Simulation summary

the aqueous conversion of [CdCl(H2O)5]⁺ (octahedral, singlet) to [CdCl(H2O)4]⁺ (trigonal bipyramidal, singlet), balanced by liquid water
functional: PBE0-D3(BJ)/SMD//B3LYP-D4 with no outer waters
remark: not checked against measurements
standard Gibbs energy change at 25 °C: -1.3 kJ/mol